First-principles data

* hexagonal Zr3TiWSi3 [P-6c2, No. 188], neutral Zr interstitial, 32-atom supercell, elemental reference states: AM05 (remark: doubtful: it includes the strain energy of another functional's geometry) E_form 3.28 eV